* initially bare amorphous HfO2, after replacing 2.5 O per nm² by 2 Br each, reaction O(surface) + Br2(g) → 2 Br(surface) + 1/2 O2(g), 1.20 nm² cell: r2SCAN+rVV10 (remark: not checked against measurements; a rebuilt layer, which a real surface needn't reach; one patch of a glass that a learned potential made) avg. reaction energy, zero to current coverage -0.61 eV
* initially clean a-InGaZnO₄ after O → 2 Cl exchange at 7.7 O sites per nm², reaction O(surface) + Cl2(g) → 2 Cl(surface) + 1/2 O2(g), surface unit cell of 1.16 nm²: HSE06//r2SCAN+rVV10 (remark: not checked against measurements; a rebuilt layer, which a real surface needn't reach; one patch of a glass that a learned potential made) avg. reaction energy, zero to current coverage -1.04 eV